Task: estimate the HSE06 result for SrCu3O4 (Cmmm) (remark: doubtful).
Answer: magnetic moment 0.12 μB/atom

Q: What does AM05 give for Mg2CuAlSe4 (magnesium copper aluminum selenide) (#121)?
A: The shear modulus (Hill average) is 20.35 GPa, the Young's modulus (Hill average) is 54.47 GPa, the elastic constant C11 is 71.38 GPa, the elastic constant C12 is 47.45 GPa and the elastic constant C13 is 47.63 GPa.

Q: What does r2SCAN give for RhCuTe4 (rhodium copper telluride) (#10)?
A: The lattice constant a is 5.411 Å, the lattice constant b is 3.971 Å, the lattice constant c is 7.203 Å, the density is 7.263 g/cm³, the mean distance to the nearest neighbour is 2.622 Å and the β of the conventional cell is 91.03 °.

Q: What does PBEsol give for RbKPdH2 (I4mm)?
A: The formation energy is -0.23 eV/atom.

Q: What does SevenNet-0 (machine-learned potential) give for LaSeO3F (#2) (remark: without LO-TO splitting)?
A: The highest zone-center phonon is 791 cm-1.

Q: What does PBEsol give for LiMgInO3 (lithium magnesium indium oxide) (#44)?
A: The volume is 10.2 Å³/atom.

Q: What does WC give for ordered Sc0.5Al0.5N (#115)?
A: The volume is 12.4 Å³/atom.

Task: estimate the HSE06 result for intermetallic NiCu3Ga2 (#164).
Answer: bulk modulus 114 GPa

Q: What does PET-OMAD-S (machine-learned potential) give for BeZn4Te5 (beryllium zinc telluride) (#160)?
A: The volume is 26.8 Å³/atom.

Q: What does HSE06 give for Nb2AuC (niobium gold carbide) (#194)?
A: The lowest optical phonon at the zone centre (negative if imaginary) is 56.85 cm⁻¹.

Task: estimate the PET-MAD-S 1.6 (machine-learned potential) result for ZrTl2Br5I (#107) (remark: without LO-TO splitting).
Answer: highest zone-center phonon 226 cm-1

Q: What does PBEsol give for Zn4BeSeTe4 (#44) ((001) in-plane biaxial strain of -0.75%)?
A: The static dielectric constant is 10.9.

Q: What does PBEsol give for MnFe2Co3 (P4/mmm)?
A: The magnetic moment is 2.26 μB/atom.

Task: estimate the LDA result for AgCuZnSiTeSe3 (P1).
Answer: electron effective mass 0.08 m_e

Q: What does r2SCAN give for scheelite-type WBaO4 (#88) (I41/a starting geometry)?
A: The shear modulus (Hill average) is 26.20 GPa, the Young's modulus (Hill average) is 69.07 GPa, the elastic constant C11 is 98.82 GPa, the elastic constant C12 is 58.10 GPa and the elastic constant C13 is 44.08 GPa.

Q: What does LDA give for intermetallic LaNiBi (#216) (shear strain of +1.2% between the [001] and [110] directions)?
A: The energy relative to the unstrained cell is 0.316 meV/atom and the shear stress is 0.353 GPa.

Task: estimate the r2SCAN+rVV10 result for ordered Hf0.5Ti0.5Te2 (#10) (at 6 GPa).
Answer: density of states within about 0.2 eV of the Fermi level 0.321 states/eV per atom

Task: estimate the r2SCAN result for NbPt2 (Immm) (+1.6% biaxial strain in the (001) plane, other dimensions held).
Answer: calculated band gap 0.00 eV

Q: What does PBEsol give for intermetallic MnIr5 (#65)?
A: The magnetic moment is 0.29 μB/atom.

Q: What does r2SCAN give for CuBSSe (#24)?
A: The formation energy is -0.32 eV/atom.

Q: What does PET-OMAD-S (machine-learned potential) give for gray As?
A: The elastic constant C44 is 48.04 GPa, the Poisson's ratio (Hill average) is 0.221, the longitudinal speed of sound in a polycrystal is 4.106 km/s, the transverse speed of sound in a polycrystal is 2.456 km/s and the elastic Debye temperature is 294.6 K.
In the lab, As (R-3m) shows a C44 of 22.6 GPa (α-As) and a Debye temperature of 285 K (rhombohedral, mean value).

Task: estimate the r2SCAN result for B1 PbSe (shear strain of +5.4% between the [001] and [110] directions) (remark: without LO-TO splitting).
Answer: highest zone-center phonon 45 cm-1
Experimentally, unstrained PbSe (Fm-3m) has a zone-centre TO phonon of 5.4 meV (far-infrared reflection).

Task: estimate the HSE06+D3(BJ) result for LaSe2Cl2 (#12).
Answer: volume 28.2 Å³/atom

Q: What does MACE-MPA-0 (machine-learned potential) give for ordered CaAl0.5Ga0.5TaO5 (#5)?
A: The highest zone-centre vibration of the computed cell is 890.7 cm⁻¹.

Q: What does PBEsol give for intermetallic Ta2NbMo3 (#166) (at the lattice parameters of Hf2NbMo3)?
A: The resistivity times mean free path, ρλ (along c) is 13.59 10⁻¹⁶ Ω m².

Q: What does CHGNet 0.3.0 (machine-learned potential) give for ordered Cd0.25Hg0.75Te (#121) (at 2 GPa) (remark: without LO-TO splitting)?
A: The highest zone-center phonon is 121 cm-1.

Task: estimate the HSE06 result for CmPt2 (Fd-3m).
Answer: density of states within about 0.2 eV of the Fermi level 0.331 states/eV per atom, spin polarisation near the Fermi level 26.07 % and largest spin moment on one atom 6.956 μB

Task: estimate the PBEsol result for Pb2SiS4 (#11).
Answer: calculated band gap 1.66 eV

Task: estimate the PBEsol result for L12 TiCo3 (Pm-3m).
Answer: lowest optical phonon at the zone centre (negative if imaginary) 200.0 cm⁻¹

Task: estimate the PBEsol result for MgCeSn (I4/mmm).
Answer: density of states within about 0.2 eV of the Fermi level 2.813 states/eV per atom, spin polarisation near the Fermi level 75.53 %, shear modulus (Hill average) 34.13 GPa, Young's modulus (Hill average) 85.16 GPa, elastic constant C11 96.56 GPa and elastic constant C12 50.96 GPa

Task: estimate the HSE06 result for GaIn2AsP2 (#44).
Answer: calculated smallest direct gap 1.300 eV

Q: What does PBEsol give for Li3NbO4 (lithium niobium oxide) (#139) ((110) in-plane biaxial strain of -0.75%)?
A: The lowest optical phonon at the zone centre (negative if imaginary) is -114.6 cm⁻¹.